We ran vdW-DF-cx on SO2Cl2 (Fdd2) and found that its frequency of the lowest Γ-point optical mode (negative values denote imaginary frequencies) is -26.02 cm^-1.
When HgZn3S2Te2 (R3m) is calculated with HSE06 hybrid DFT, the calculated minimum direct energy gap is 0.245 eV.